Simulation summary

PBEsol ΔSCF on r²SCAN+rVV10 geometries gives an F atom (in F5W; bonded to W; 1.3 Å above the adsorbate-free surface's top heavy atom) of reacted WF6 (split into F5W (on O and Zr) and F (on Zr)) on pristine (-111) facet of m-ZrO2 (adsorbed at a surface density of 0.75 × 10¹⁴ per cm²) (remark: not checked against measurements; other products may be lower) a core-level F 1s binding-energy shift (relative to F bonded to W in gaseous WF6) of -2.84 eV.

PBEsol ΔSCF on r²SCAN+rVV10 geometries gives an F atom (bonded to Si of the surface) of reacted PF5 (split into F4HOP (with OH from the slab, with no bond to the surface) and F (on Si)) on α-cristobalite SiO2(101) surface with 4.9 single silanol groups per nm² (adsorbed at a surface density of 0.61 × 10¹⁴ per cm²) (remark: not checked against measurements; other products may be lower) a core-level F 1s binding-energy shift (relative to F bonded to P in gaseous PF5, the mean over its unlike such atoms) of -2.41 eV.

PBEsol ΔSCF on r²SCAN+rVV10 geometries gives an F atom (bonded to C; one of 2 alike) of intact adsorbed CF2 on amorphous Al2O3 with 7.2 OH per nm² (coverage 0.90 per nm²) (remark: not checked against measurements; one small patch, and a learned potential made the glass; the surface is metastable, as it has a lower form; at best metastable, as a reacted form is lower; a bond of the surface opens) a core-level F 1s binding-energy shift (relative to F bonded to C in gaseous CF2) of -4.59 eV.

HSE06 ΔSCF on r²SCAN+rVV10 geometries gives an F atom (bonded to C; one of 6 alike) of intact adsorbed hexafluoroacetylacetone (enol) on fluorinated monoclinic HfO2(-111) with a surface F density of 18.3 × 10¹⁴ cm⁻² (adsorbed at a surface density of 0.76 × 10¹⁴ per cm²) (remark: not checked against measurements; the surface is metastable, as it has a lower form; a bond of the surface opens) a core-level F 1s binding-energy shift (relative to F bonded to C in gaseous Hhfac, 1.34 Å from its heavy neighbour) of -0.11 eV.

r²SCAN ΔSCF on r²SCAN+rVV10 geometries predicts that an F atom (bonded to Si of the surface; one of 3 alike) of reacted SF6 (split into F3S (on Si) and 3 × F (on Si)) on pristine p(2×2)-reconstructed Si(100) with buckled dimers (adsorbed at a surface density of 0.85 × 10¹⁴ per cm²) (remark: not checked against measurements; other products may be lower) has a core-level F 1s binding-energy shift (relative to F bonded to S in gaseous SF6) of -4.38 eV, an initial-state part of the F 1s shift (relative to F bonded to S in gaseous SF6) of -1.88 eV and a final-state (screening) part of the F 1s shift (relative to F bonded to S in gaseous SF6) of -2.50 eV.

RPBE ΔSCF on r²SCAN+rVV10 geometries predicts that an F atom (bonded to Ti, and to Si of the surface; one of 2 alike) of intact adsorbed TiF4 on Si-terminated bare CoSi2(111) surface (outermost trilayer Si-Co-Si) (adsorbed at a surface density of 0.91 × 10¹⁴ per cm²) (remark: not checked against measurements) has a core-level F 1s binding-energy shift (relative to F bonded to Ti in gaseous TiF4, after adding the adsorbate-free surface's work function) of -2.06 eV.

r²SCAN ΔSCF on r²SCAN+rVV10 geometries gives an F atom (bonded to Ga of the surface; accepting an H bond from O) of reacted F2 (split into F (on Ga and Zn) and F (on Ga)) on amorphous InGaZnO4 with 6.9 OH per nm² (coverage 0.86 per nm²) (remark: not checked against measurements; one small patch, and a learned potential made the glass; the surface is metastable, as it has a lower form; other products may be lower) a core-level F 1s binding-energy shift (relative to F bonded to F in gaseous F2) of -7.89 eV, an initial-state part of the F 1s shift (relative to F bonded to F in gaseous F2) of -5.34 eV and a final-state (screening) part of the F 1s shift (relative to F bonded to F in gaseous F2) of -2.55 eV.

HSE06 ΔSCF on r²SCAN geometries predicts that Al on Ge's site next to interstitial F in diamond-cubic Ge (Fd-3m) (at the measured lattice, charge 0, atom: F with 1 Al at 1.74 Å and 1 Ge at 1.90 Å, part of the defect) (remark: such values missed their lab check, which had only other elements; one k-point can split like atoms by about 0.3 eV) has a core-level F 1s binding-energy shift (relative to interstitial F at charge -1) of 4.24 eV.

r²SCAN ΔSCF on r²SCAN+rVV10 geometries gives an F atom (bonded to C, and to Ru of the surface; F-C 1.41 Å, F-surface Ru 2.41 Å) of intact adsorbed hexafluorobutadiene on clean (0001) surface of ruthenium (adsorbed at a surface density of 0.99 × 10¹⁴ per cm²) (remark: not checked against measurements) a core-level F 1s binding-energy shift (relative to F bonded to C in gaseous C4F6, 1.35 Å from its heavy neighbour, after adding the adsorbate-free surface's work function) of -2.88 eV, an initial-state part of the F 1s shift (relative to F bonded to C in gaseous C4F6, 1.35 Å from its heavy neighbour, after adding the adsorbate-free surface's work function) of 0.37 eV and a final-state (screening) part of the F 1s shift (relative to F bonded to C in gaseous C4F6, 1.35 Å from its heavy neighbour, after adding the adsorbate-free surface's work function) of -3.25 eV.

PBEsol ΔSCF on r²SCAN+rVV10 geometries predicts that an F atom (in F3Si; bonded to Si, and to W of the surface; one of 2 alike) of reacted SiF4 (split into F3Si (on W) and F (on W)) on clean (110) surface of tungsten (adsorbed at a surface density of 0.88 × 10¹⁴ per cm²) (remark: not checked against measurements; other products may be lower) has a core-level F 1s binding-energy shift (relative to F bonded to Si in gaseous SiF4, after adding the adsorbate-free surface's work function) of -3.83 eV.

r²SCAN ΔSCF on r²SCAN+rVV10 geometries predicts that an F atom (bonded to P of the surface) of reacted XeF2 (split into Xe (with no bond to the surface), F (on P) and F (on In)) on bare InP(110) (coverage 0.68 per nm²) (remark: not checked against measurements; other products may be lower) has a core-level F 1s binding-energy shift (relative to F bonded to Xe in gaseous XeF2) of -0.54 eV, an initial-state part of the F 1s shift (relative to F bonded to Xe in gaseous XeF2) of 1.07 eV and a final-state (screening) part of the F 1s shift (relative to F bonded to Xe in gaseous XeF2) of -1.61 eV.

PBEsol ΔSCF on r²SCAN+rVV10 geometries predicts that an F atom (in F4Mo; bonded to Mo, and to Mo of the surface) of reacted MoF6 (split into F4Mo (on Mo and O) and 2 × F (on Mo)) on Mo(110), with half a layer of O in threefold hollows (2×1) (coverage 0.89 per nm²) (remark: not checked against measurements; other products may be lower) has a core-level F 1s binding-energy shift (relative to F bonded to Mo in gaseous MoF6, after adding the adsorbate-free surface's work function) of -3.72 eV.